Calculated properties

We ran transition-state theory on PBEsol on Nb adatom at a close-packed V(110) step (remark: the same calculation in r2SCAN+rVV10 missed its lab check on barriers; the prefactor is assumed, and may be tenfold off; only a scale, as the barrier is under 3 kT) and found that its kex,down per path (T = 250 °C) is 1.3e+11 s⁻¹ and its kex,down per path (T = 400 °C) is 2.4e+11 s⁻¹.
We ran transition-state theory on RPBE with PBEsol's prefactor on Ni adatom at a close-packed Rh(100) step (remark: the same calculation in r2SCAN+rVV10 missed its lab check on barriers; the prefactor is assumed, and may be tenfold off) and found that its kex,down per path (T = 25 °C) is 1.8e-05 s⁻¹, its kex,down per path (T = 100 °C) is 0.054 s⁻¹, its kex,down per path (T = 250 °C) is 490 s⁻¹ and its kex,down per path (T = 400 °C) is 76000 s⁻¹.
When a single adatom of Nb at a step of type A (square microfacet) on Pd(111) is calculated with transition-state theory on RPBE with PBEsol's prefactor (remark: the same calculation in r2SCAN+rVV10 missed its lab check on barriers; the adatom is metastable, as it's lower once it enters or rearranges the surface; the program warned about an electronic state; the slab's magnetism may be an artefact; the prefactor is assumed, and may be tenfold off), the kex,down per path (T = 25 °C) is 7.6e+07 s⁻¹, the kex,down per path (T = 100 °C) is 6.8e+08 s⁻¹, the kex,down per path (T = 250 °C) is 8.3e+09 s⁻¹ and the kex,down per path (T = 400 °C) is 3.3e+10 s⁻¹.